Q: What does r2SCAN+rVV10//rev-vdW-DF2 give for H transfer to the surface (AlH(CH3)2* → Al(CH3)2* + H*) on the Al-terminated RuAl(100) slab with a preadsorbed O layer of 16.7 atoms nm⁻² (supercell area of 1.07 nm²) (remark: the same calculation in rev-vdW-DF2 missed its lab check on clean surfaces' barriers; the layer has a lower arrangement that the search missed; the surface itself rearranges; the layer rearranges into a lower form than its reference; only an estimate, as no saddle converged; it binds differently on the clean surface)?
A: The transition-state destabilisation relative to the clean surface, both energies referenced to the gas (positive = less stable) is -1.38 eV.

Task: estimate the RPBE//rev-vdW-DF2 result for the reaction Mo(CH2CHCH2)Cp(CO)2* + O* → MoCp(CO)2* + CH2CH(CH2)O* on Mo(321) precovered with 10.8 O per nm² (supercell area of 1.67 nm²) (remark: the barrier may be far too high, as the path may not begin at the reactant's lowest pose; the surface itself rearranges; the program warned about an electronic state; the layer rearranges into a higher form than its reference, and a lower one may exist; the path's real top is probably higher; the clean surface's value is doubtful; the clean surface was searched harder than the layer; only an estimate, as no saddle converged; it binds differently on the clean surface; the clean surface's cell may differ in width; further bonds break past the saddle).
Answer: transition-state destabilisation relative to the clean surface, both energies referenced to the gas (positive = less stable) 7.33 eV

Q: What does optB88-vdW//rev-vdW-DF2 give for the reaction Ir(cod)(Cp)* → Ir(cod)* + (Cp)* on Ir(111) precovered with 1.2 (Cp) per nm² (1.61 nm² cell, cod: 1,5-cyclooctadiene) (remark: the same calculation in rev-vdW-DF2 missed its lab check on clean surfaces' barriers; DFT didn't follow the whole path; it binds differently on the clean surface; the clean surface's value is doubtful)?
A: The transition-state destabilisation relative to the clean surface, both energies referenced to the gas (positive = less stable) is 0.13 eV.

Task: estimate the r2SCAN+rVV10//rev-vdW-DF2 result for the reaction Al(CH3)2Cl* → Al(CH3)2* + Cl* on Al/Ni-terminated NiAl(110) precovered with 7.5 CH3 per nm² (0.94 nm² cell) (remark: the same calculation in rev-vdW-DF2 missed its lab check on clean surfaces' barriers; the layer has a lower arrangement that the search missed; the barrier may be far too high, as the path may not begin at the reactant's lowest pose; the layer rearranges into a higher form than its reference, and a lower one may exist; it binds differently on the clean surface).
Answer: transition-state destabilisation relative to the clean surface, both energies referenced to the gas (positive = less stable) 1.35 eV

Task: estimate the r2SCAN+rVV10//rev-vdW-DF2 result for the reaction SiH2I2* → SiH2I* + I* on Si-terminated TaSi2(10-12) precovered with 6.5 I per nm² (1.53 nm² cell) (remark: the same calculation in rev-vdW-DF2 missed its lab check on clean surfaces' barriers; the barrier may be far too high, as the path may not begin at the reactant's lowest pose; the layer rearranges into a higher form than its reference, and a lower one may exist; the search may have missed a lower arrangement of the layer; it binds differently on the clean surface).
Answer: transition-state destabilisation relative to the clean surface, both energies referenced to the gas (positive = less stable) 3.08 eV

Task: estimate the r2SCAN+rVV10//rev-vdW-DF2 result for the reaction Ru(cymene)(chd)* → Ru(cyclo[C(CH(CH3)2)CHCHC(CH2)CHCH])(chd)* + H* on Ru(0001) precovered with 7.5 O per nm² (1.59 nm² cell, chd: 1,3-cyclohexadiene, cymene: p-cymene) (remark: the same calculation in rev-vdW-DF2 missed its lab check on clean surfaces' barriers; it binds differently on the clean surface).
Answer: transition-state destabilisation relative to the clean surface, both energies referenced to the gas (positive = less stable) 1.03 eV

Q: What does rev-vdW-DF2 give for the reaction SiH3N(CH3)2* → N(CH3)2* + SiH3* on Si-terminated CoSi2(111) precovered with 16.1 Si per nm² (1.12 nm² cell) (remark: this method missed its lab check on clean surfaces' barriers; the clean surface's value is doubtful)?
A: The transition-state destabilisation relative to the clean surface, both energies referenced to the gas (positive = less stable) is -0.08 eV.

Q: What does r2SCAN+rVV10//rev-vdW-DF2 give for the reaction Rh(acac)(cod)* → Rh(cyclo[CCH2CH2CHCHCH2CH2CH])(acac)* + H* on Rh(211) precovered with 1.1 acac per nm² (1.78 nm² cell, acac: acetylacetonate, cod: 1,5-cyclooctadiene) (remark: the same calculation in rev-vdW-DF2 missed its lab check on clean surfaces' barriers; the clean surface was searched harder than the layer; the slab's lower magnetic state isn't used)?
A: The transition-state destabilisation relative to the clean surface, both energies referenced to the gas (positive = less stable) is 0.06 eV.

Q: What does RPBE//rev-vdW-DF2 give for the decomposition of SiH3CH3* into SiH2CH3* and H* over Si-terminated C54 TiSi2(111) with CH3 preadsorbed at 10.3 × 10¹⁴ cm⁻² (supercell area of 1.36 nm²) (remark: the layer has a lower arrangement that the search missed; the barrier may be too high, as the path starts above the reactants' lowest state; the surface itself rearranges; counts from the reactant's rearranged layer; may include a further rebuilding of the surface; it binds differently on the clean surface; the clean surface's value is doubtful)?
A: The transition-state destabilisation relative to the clean surface, both energies referenced to the gas (positive = less stable) is 3.10 eV.

Q: What does RPBE//rev-vdW-DF2 give for the splitting of Si3H8* into SiH3SiH2* and SiH3* on the silicon-terminated (10-12) face of NbSi2 already carrying 16.9 adsorbed niobium atoms per square nanometer (supercell area of 1.53 nm²) (remark: the surface itself rearranges; the layer rearranges into a lower form than its reference; the layer is metastable; only an estimate, as no saddle converged; a reactant or product has no intact minimum; the clean surface's value is doubtful)?
A: The transition-state destabilisation relative to the clean surface, both energies referenced to the gas (positive = less stable) is -1.31 eV.

Q: What does r2SCAN+rVV10//rev-vdW-DF2 give for the reaction WCl6* → WCl5* + Cl* on Si-terminated tetragonal WSi2(112) precovered with 18.5 W per nm² (1.24 nm² cell) (remark: the same calculation in rev-vdW-DF2 missed its lab check on clean surfaces' barriers; the layer is metastable; only an estimate, as no saddle converged; the clean surface's value is doubtful; it binds differently on the clean surface)?
A: The transition-state destabilisation relative to the clean surface, both energies referenced to the gas (positive = less stable) is -3.67 eV.

Task: estimate the r2SCAN+rVV10//rev-vdW-DF2 result for the reaction SiH2Cl2* → SiH2Cl* + Cl* on Ni/Si-terminated NiSi(111) precovered with 6.9 Cl per nm² (supercell area of 1.16 nm²) (remark: the same calculation in rev-vdW-DF2 missed its lab check on clean surfaces' barriers; the clean surface's value is doubtful; it binds differently on the clean surface).
Answer: transition-state destabilisation relative to the clean surface, both energies referenced to the gas (positive = less stable) 0.95 eV

Q: What does optB88-vdW//rev-vdW-DF2 give for the reaction SiHCl3* → SiCl3* + H* on Si-terminated MnP-type RhSi(011) (axes b < a < c) precovered with 3.8 PF3 per nm² (supercell area of 1.58 nm²) (remark: the same calculation in rev-vdW-DF2 missed its lab check on clean surfaces' barriers; it binds differently on the clean surface)?
A: The transition-state destabilisation relative to the clean surface, both energies referenced to the gas (positive = less stable) is 0.33 eV.

Task: estimate the optB88-vdW//rev-vdW-DF2 result for the reaction Ni(CH2CHCH2)(Cp)* → Ni(CH2CHCH)(Cp)* + H* on Ni-terminated δ-Ni2Si(100) (axes b < a < c) precovered with 2.9 N(CH3)2 per nm² (supercell area of 1.05 nm²) (remark: the same calculation in rev-vdW-DF2 missed its lab check on clean surfaces' barriers; the surface itself rearranges; the layer rearranges into a higher form than its reference, and a lower one may exist; it binds differently on the clean surface).
Answer: transition-state destabilisation relative to the clean surface, both energies referenced to the gas (positive = less stable) 2.08 eV

Task: estimate the optB88-vdW//rev-vdW-DF2 result for the reaction SiH2I2* → SiHI2* + H* on Co/Si-terminated CoSi(100) precovered with 13.7 Si per nm² (1.17 nm² cell) (remark: the same calculation in rev-vdW-DF2 missed its lab check on clean surfaces' barriers; it binds differently on the clean surface; the clean surface's value is doubtful).
Answer: transition-state destabilisation relative to the clean surface, both energies referenced to the gas (positive = less stable) 1.52 eV

Task: estimate the r2SCAN+rVV10//rev-vdW-DF2 result for the reaction MoCl5* + Si* → MoCl4* + SiCl* on Si-terminated Mo3Si(110) precovered with 8.9 Si per nm² (1.35 nm² cell) (remark: the same calculation in rev-vdW-DF2 missed its lab check on clean surfaces' barriers).
Answer: transition-state destabilisation relative to the clean surface, both energies referenced to the gas (positive = less stable) 1.18 eV

Q: What does RPBE//rev-vdW-DF2 give for the reaction Cu(hfac)(vtms)* → Cu(CF3C(O)CC(CF3)O)(vtms)* + H* on Al-terminated θ-CuAl2(001) precovered with 13.7 H per nm² (1.83 nm² cell, hfac: hexafluoroacetylacetonate, vtms: vinyltrimethylsilane, SiC5H12) (remark: the barrier may be far too high, as the path may not begin at the reactant's lowest pose; the surface itself rearranges; the layer rearranges into a higher form than its reference, and a lower one may exist; may include a further rebuilding of the surface; the clean surface was searched harder than the layer; it binds differently on the clean surface)?
A: The transition-state destabilisation relative to the clean surface, both energies referenced to the gas (positive = less stable) is 2.46 eV.

Task: estimate the optB88-vdW//rev-vdW-DF2 result for ScCl3* → ScCl2* + Cl* on Al/Sc-terminated Al3Sc(111) with 5.2 preadsorbed C2H5 per nm² (supercell area of 1.16 nm²) (remark: the same calculation in rev-vdW-DF2 missed its lab check on clean surfaces' barriers; the saddle has no imaginary mode on a rigid slab; the layer rearranges into a higher form than its reference, and a lower one may exist; getting through the layer probably has a higher barrier; it binds differently on the clean surface).
Answer: transition-state destabilisation relative to the clean surface, both energies referenced to the gas (positive = less stable) 1.63 eV

Task: estimate the r2SCAN+rVV10//rev-vdW-DF2 result for the reaction SiH3Cl* → SiH2Cl* + H* on Si-terminated IrSi(011) (axes b < a < c) precovered with 19.1 Ir per nm² (1.57 nm² cell) (remark: the same calculation in rev-vdW-DF2 missed its lab check on clean surfaces' barriers; the saddle is mainly another motion than the bond's breaking; the clean surface's value is doubtful).
Answer: transition-state destabilisation relative to the clean surface, both energies referenced to the gas (positive = less stable) -0.14 eV